According to HSE06@PBE, ferroelectric LiNbO$_3$ ([0001] axis strained by +2.4%, remaining dimensions unchanged) has a computed band gap of 5.45 eV. Measurements on unstrained LiNbO3 (R3c) find an optical gap of 3.8 eV (single crystal, approximate, absorption edge at 330 nm). According to LDA, In$_2$YAl$_3$N$_6$ (space group Cm) has a volume of 12.8 Å³/atom. According to PBEsol, ZnSnO$_3$ (space group R32) has an electron effective mass of 0.18 m_e. At the MACE-MPA-0 (machine-learned potential) level, Ti3Ta3Al2C4 (space group P-3m1) shows an elastic constant C44 of 128.0 GPa.